Computed values

Compound & Symmetry & Case & Functional & Remark & Result \\
\hline
bare (100) face of Si$_{0.5}$Ge$_{0.5}$ reconstructed into a p(2×2) pattern of tilted dimers & - & one impact of a neutral 50 eV Ar atom, off-normal angle 55°, line of incidence missing the top Ge by 1.65 Å and Ge at 1.5 Å below the top by 1.99 Å, substrate at 0 K, z measured downward from the highest host atom, z < 0 above & r2SCAN molecular dynamics & one trajectory, not a mean & kinetic energy of the projectile (at 26.7 fs) 44.19 eV; kinetic energy of the projectile (at 31.1 fs) 45.05 eV; kinetic energy of the projectile (at 42.9 fs) 35.87 eV; kinetic energy of the projectile (at 50.1 fs) 31.69 eV; kinetic energy of the projectile (at 75.9 fs) 32.10 eV; kinetic energy of the projectile (at 96.2 fs) 34.91 eV \\
rhodium silicide & Pnma, #62 & freestanding 0.93-nm-thick (010)-oriented thin film, 6-layer slab & PBEsol on rescaled r2SCAN geometries & - & density of states at the Fermi level 0.383 states/(eV atom) \\